Simulation summary

monoclinic Sr<sub>6</sub>Ag<sub>3</sub>AlSn<sub>2</sub> (C2, no. 5) was studied in MACE-MPA-0 (machine-learned potential), where its average volume per atom equals 34 Å3/atom. Within PET-OMat-S (machine-learned potential), Ti2NbSn (Cmcm) is found to have an average volume per atom of 18 Å3/atom. Within BLYP, Al3InAs4 (P-43m) (at 1.5 GPa) is found to have an average volume per atom of 25 Å3/atom. Y2Sc2AlN5 (R3m) (-1% uniaxial strain along [1-100]) was studied in DFT (PBEsol), where its average volume per atom equals 12 Å3/atom. Within hybrid DFT (HSE06), monoclinic Ga<sub>2</sub>SbAs (Cm, no. 8) is found to have an average volume per atom of 26 Å3/atom. Within PBEsol0, LiCu2Rh3S6 (R-3) is found to have an average volume per atom of 15 Å3/atom. orthorhombic W<sub>2</sub>Cr<sub>3</sub>Mo (Amm2, no. 38) was studied in DFT (r2SCAN), where its average volume per atom equals 14 Å3/atom. Within GFN1-xTB (tight binding), InAl4As4Bi (R3m) is found to have an average volume per atom of 25 Å3/atom. Within DFT (r2SCAN), tetragonal Fe<sub>2</sub>Al<sub>3</sub> (I4/mmm, no. 139) is found to have an average volume per atom of 12 Å3/atom. cubic Pt<sub>2</sub>CuAl (Fm-3m, no. 225) was studied in PET-MAD-S 1.6 (machine-learned potential), where its average volume per atom equals 14 Å3/atom. TaWSe3Te (P3m1) (+3% biaxial strain in the (0001) plane) was studied in rev-vdW-DF2, where its average volume per atom equals 24 Å3/atom. BaSbAs (P21/m) was studied in DFT (r2SCAN), where its average volume per atom equals 33 Å3/atom.